Calculated properties

GGA-PBE gives CrB-type NdGa (-1% biaxial strain parallel to (010)) a D(E) averaged from about 0.2 eV below to about 0.2 eV above E_F of 2.440 states/eV per atom, a mean carrier speed at the Fermi energy of 1.183 10⁵ m/s, a spin polarization P close to the Fermi level of 53.00 %, a largest local spin magnetic moment μ_spin of 3.167 Bohr magnetons, an energy relative to the unstrained structure of 1.489 meV/atom and an average in-plane stress (σ_xx + σ_yy)/2 (tensile > 0) of -0.816 GPa.
PET-OMAD-S (machine-learned potential) predicts that Sn2GePb5 (#25) (remark: without LO-TO splitting) has a highest-frequency Γ mode without LO–TO splitting of 187 1/cm.
revTPSS predicts that Y2CuO4 (#139) (remark: doubtful: it includes the strain energy of another functional's geometry) has a formation enthalpy of -2.72 eV/atom.
HSE06@PBE gives InAl3NAs3 (Cm) a calculated E_g of 1.12 eV.